Calculated properties

Calculations on GaLu2 (I4/mmm) (cell parameters taken from Y2Ga) with DFT (r2SCAN) yield a resistivity from phonons at 300 K (in the basal plane) of 31.40 μΩ cm, a resistivity from phonons at 300 K (along c) of 91.39 μΩ cm, an electron-phonon coupling constant λ of 0.416 and an electrons' mean free path at 300 K of 4.873 nm.